Calculations on CdTi2C in P6_3/mmc with DFT-r2SCAN yield a nearest-neighbour bond length d(Ti–C) of 2.11 Å and a nearest-neighbour bond length d(Ti–Cd) of 3.06 Å.
Calculations on Al2Zn5Au12 in C2/m with DFT-r2SCAN yield a nearest-neighbour bond length d(Au–Al) of 2.54 Å and a nearest-neighbour bond length d(Au–Zn) of 2.65 Å.
Calculations on Ni2Pd3Pt3 in Immm with DFT-r2SCAN yield a nearest-neighbour bond length d(Ni–Pt) of 2.57 Å, a nearest-neighbour bond length d(Ni–Pd) of 2.59 Å and a nearest-neighbour bond length d(Pd–Pt) of 2.74 Å.
With DFT-r2SCAN, we obtain for Ba2Ag2Zn3 in C2/m a dNN(Zn–Zn) of 2.50 Å, a nearest-neighbour bond length d(Ag–Zn) of 2.71 Å and a nearest-neighbour bond length d(Ba–Ag) of 3.38 Å.
Calculations on Cs2GdScS4 in P-3m1 with r2SCAN+rVV10 yield a nearest-neighbour bond length d(Sc–S) of 2.66 Å, a nearest-neighbour bond length d(Gd–S) of 2.76 Å and a nearest-neighbour bond length d(Cs–S) of 3.43 Å.
With r2SCAN+rVV10, we obtain for Y4SbAsSe2 in P2/m a nearest-neighbour bond length d(Y–As) of 2.88 Å, a nearest-neighbour bond length d(Y–Se) of 2.89 Å and a nearest-neighbour bond length d(Y–Sb) of 2.98 Å.
With DFT-r2SCAN, we obtain for Re4ThSi2 in Pnnm a nearest-neighbour bond length d(Re–Si) of 2.45 Å and a nearest-neighbour bond length d(Th–Si) of 3.12 Å.
Calculations on Cu2Ni5W in I4/mmm with DFT-r2SCAN yield a nearest-neighbour bond length d(Ni–Cu) of 2.49 Å, a dNN(Ni–Ni) of 2.50 Å and a nearest-neighbour bond length d(W–Ni) of 2.50 Å.